First-principles data

Crystal & Symmetry & Functional & Result \\
\hline
MgGa₂As₂S₄ & P3̄m1 & HSE06 hybrid DFT & calculated lowest direct bandgap 1.74 eV \\
Cs₂BiReO₆ & P1̄ & r2SCAN meta-GGA & calculated lowest direct bandgap 1.65 eV \\
AlHS₂ & Pmn2₁ & r2SCAN meta-GGA & calculated lowest direct bandgap 4.08 eV \\
K2NaH3 & P-3m1 & HSE06 hybrid DFT & calculated lowest direct bandgap 4.61 eV \\
HgHSO4 & P21/c & HSE06+D3 & calculated lowest direct bandgap 4.75 eV; mass per unit volume 4.92 g/cm^3; energy above the convex hull of competing phases 0 meV/atom \\
Na2ZnGeSe4 & Pc & HSE06 hybrid DFT & calculated lowest direct bandgap 2.65 eV \\
YCd₂InS₄ & R3̄m & HSE06 hybrid DFT & calculated lowest direct bandgap 1.91 eV; mass per unit volume 4.48 g/cm^3 \\
K₃Na₂ThP₃ & C2/m & HSE06 hybrid DFT & calculated lowest direct bandgap 1.99 eV \\
PbGaI₅ & P4/n & HSE06 hybrid DFT & calculated lowest direct bandgap 2.49 eV \\
Ag₃NbSe₄ & I4̄3m & r2SCAN+rVV10 & calculated lowest direct bandgap 0.82 eV \\
Li₂VO₂N & Imm2 & HSE06 hybrid DFT & calculated lowest direct bandgap 3.97 eV \\
Pb₂OF₂ & P4₂/mcm & HSE06 hybrid DFT & calculated lowest direct bandgap 3.99 eV \\